Computed values

According to SevenNet-l3i5 (machine-learned potential), Ru5Ir [R32] has a c44 of 95.45 GPa, a Poisson's ratio from the Hill-averaged bulk and shear moduli of 0.367, a polycrystalline longitudinal sound velocity of 5.665 km/s, a transverse sound velocity vt of the polycrystalline aggregate of 2.600 km/s and a Debye temperature ΘD from the average sound velocity of 361.6 K.